Simulation summary

Task: estimate the GW (G₀W₀@r2SCAN) result for K2ZnO2 in Ibam (start: r²SCAN).
Answer: theoretical band gap Eg 4.43 eV

Task: estimate the HSE06 result for cubic Cs2PbHgF6 in #225.
Answer: theoretical band gap Eg 1.31 eV